copper dialuminide (CuAl₂) (I4/mcm), free-standing 1.84 nm thick (110) film, 17 atomic layers, Al termination on both faces, as-cut d12 = 1.35 Å to the subsurface Al layer, ordered H overlayer on the top face, coverage 4.9 atoms nm⁻², T = 300 K, I ∥ [11̄1̄]
functional: r2SCAN
remark: not checked against measurements
G_ball/W: 14.7 G₀/nm
ballistic Landauer conductance per cross-sectional area G/A: 0.619 ×10¹⁵ S/m²
ballistic conductance per area normalized to the bulk value: 0.648
electrical conductivity normalized to the bulk value for the same constant relaxation time: 0.463
ballistic conductance normalized to the clean-film value in the same crystallographic direction: 0.821